DFT results

## Ge(111) (Fd-3m)/LuPO4(100) (I4_1/amd) stack
r²SCAN+rVV10 with HSE06 band edges results
valence offset (film less substrate): 4.06 eV
conduction offset (film less substrate): -3.56 eV

## InSb(110) (F-43m)/GdVO4(100) (I4_1/amd) junction
r²SCAN+rVV10 results
work of separation: 0.57 J/m²
shortest distance across: 2.34 Å
interface dipole: 0.07 eV

## Er3Si5/Si(001), with Mg segregation
r2SCAN results
interface energy: 0.91 J/m²

## PdS2(001) (Pbca)/GaP(100) (F-43m) junction
r²SCAN+rVV10 results
shortest distance across: 2.28 Å
interface dipole: -1.35 eV

## I4/mmm Pt2Si(100) on P4/nmm SnO(001)
r²SCAN+rVV10 results
remark: this method failed a lab check: work of separation
work of separation: 1.44 J/m²

## Fm-3m HoTe(100) on Pnma GeS(100)
r²SCAN+rVV10 results
shortest distance across: 2.70 Å
interface dipole: -0.49 eV

## HfZrO4(001) (P2_1)/Ta(100) (Im-3m) junction
r²SCAN+rVV10 results
remark: an idealized interface; this method failed its lab check
inverse interface capacitance with relaxed ions: -0.2 m²/F
added equivalent oxide thickness with relaxed ions: -0.1 Å

## largely disordered Ir3La on amorphous ZrO2
r2SCAN results
remark: a learned potential made the glass; this method failed its lab check
effective work function: 4.098 eV

## interface between a-Hf0.8In0.2O1.9 and GaN
dielectric-dependent PBE0 results
remark: a learned potential made the glass
computed insulator gap: 4.984 eV

## RuB2/diamond(001)
r²SCAN with HSE06 band edges results
remark: this method failed its lab check
electron barrier: 4.59 eV
hole barrier: 0.70 eV

## CaCN2(11-20) (R-3m)/InOF(111) (Fddd) stack
r²SCAN+rVV10 with HSE06 band edges results
valence offset (film less substrate): 2.81 eV
conduction offset (film less substrate): 4.52 eV

## AlAs(110) (F-43m)/SiGe(110) (F-43m) stack
r²SCAN+rVV10 with HSE06 band edges results
valence offset (film less substrate): -0.97 eV
conduction offset (film less substrate): 0.00 eV

## NdHg(110) (Pm-3m)/Nb21S8(110) (I4/m) junction
r²SCAN+rVV10 results
work of separation: 2.80 J/m²
shortest distance across: 2.72 Å
contact potential: -0.16 eV

## interface between Cr(110) and S-terminated 211 MAX-type Ti2SC(0001)
r²SCAN+rVV10 results
work of separation: 3.04 J/m²
work of adhesion (at most twice the metal's surface energy): 3.04 J/m²
contact angle: 92 degrees
spacing: 1.95 Å

## ML phosphorene contacted by In(101)
r²SCAN+rVV10 with HSE06 band edges results
remark: this method failed a lab check: a barrier's change between two contacts, against spectra
electron barrier: 0.371 eV
hole barrier: 1.147 eV

## Cmc21 Si2N2O(110) on Fm-3m HfN(100)
r²SCAN+rVV10 results
remark: an idealized interface; this method failed its lab check
inverse interface capacitance with frozen ions: 0.2 m²/F
added equivalent oxide thickness with frozen ions: 0.1 Å

## Fd-3m ZrMo2(110) on Immm V3B4(001)
r²SCAN+rVV10 results
work of separation: 4.80 J/m²
shortest distance across: 2.31 Å
contact potential: -0.27 eV

## Y2SiO5(10-1) (C2/c)/Pr2O2S(0001) (P-3m1) junction
r²SCAN+rVV10 results
work of separation: 1.03 J/m²
shortest distance across: 2.20 Å
interface dipole: 0.73 eV

## interface between a-Sn0.9Si0.1O2 and 4H-SiC
dielectric-dependent PBE0 results
remark: a learned potential made the glass
computed insulator gap: 3.471 eV

## Zr/AlAs(110)
r²SCAN with HSE06 band edges results
remark: this method failed a lab check: a barrier's change between two contacts on one III–V crystal; this method failed a lab check: a barrier's change between two nitrides or other such compounds on Si or Ge
electron barrier: 0.63 eV
hole barrier: 1.36 eV

## Ba3In2O6(001) (I4/mmm)/Li3NbO4(100) (I-43m) junction
r²SCAN+rVV10 results
work of separation: 0.98 J/m²
shortest distance across: 1.87 Å
interface dipole: -1.06 eV

## Ia-3 Lu2O3(110) on Pm-3m NiAl(110)
r²SCAN+rVV10 results
remark: this method missed its lab check
electronic permittivity of the film along the normal: 3.93

## NbAu2/β-Ga2O3(001)
r²SCAN with HSE06 band edges results
remark: this method failed its lab check
electron barrier: 0.04 eV
hole barrier: 4.14 eV

## La3TaO7(001) (Cmcm)/MgSe2(100) (Pa-3) stack
r²SCAN+rVV10 with HSE06 band edges results
valence offset (film less substrate): -1.53 eV
conduction offset (film less substrate): 0.73 eV

## interface between Mo(110) and anti-anatase-type Mo2N(001)
r²SCAN+rVV10 results
work of separation: 4.32 J/m²
work of adhesion (at most twice the metal's surface energy): 4.32 J/m²
contact angle: 74 degrees
spacing: 2.17 Å

## monolayer SnO on W(110)
r²SCAN+rVV10 results
remark: the sheet didn't stay whole
unrelaxed work of separation: 1.814 J/m²
spacing: 2.583 Å
work function of the contact: 5.005 eV
change of vacuum level on adding the sheet: -1.008 eV

## ErSi/GaAs(110)
r2SCAN results
interface energy: -0.27 J/m²

## Te2SO7(010) (Pmn2_1)/MgV2O6(001) (C2/m) junction
r²SCAN+rVV10 results
work of separation: 0.17 J/m²
shortest distance across: 2.35 Å
interface dipole: -0.53 eV

## NiGa/α-Ga2O3(0001)
r2SCAN results
interface energy: 0.93 J/m²

## PtIn2(110) (Fm-3m)/ZnAs(010) (Pbca) junction
r²SCAN+rVV10 results
remark: this method failed a lab check: work of separation
work of separation: 1.39 J/m²

## Pt2Si/Si(001), with Ga segregation
r²SCAN with HSE06 band edges results
remark: this method failed its lab check
electron barrier: 0.70 eV
hole barrier: 0.41 eV

## interface of KNbO3 with LaGaO3 (substrate: KNbO3(001))
a dielectric-dependent hybrid+SOC results
remark: this method failed a lab check: barrier for electrons
electron barrier from the first layer into the second: 2.402 eV